Computed values

With PBEsol, we obtain for a kink in the A-type step on the (111) surface of cubic aluminum (Fm-3m) (from the unreconstructed (15 13 23) vicinal surface, kink spacing 12.8 Å, terrace width 9.3 Å) (remark: the same calculation in r2SCAN+rVV10 missed its lab check; not converged with the slab's thickness or the k-mesh) an E_kink of 79 meV, an inverse linear density of thermal kinks estimated at 25 °C with no kink–kink interaction of 3.4 nm, an inverse linear density of thermal kinks estimated at 200 °C with no kink–kink interaction of 1.3 nm and an inverse linear density of thermal kinks estimated at 400 °C with no kink–kink interaction of 0.84 nm.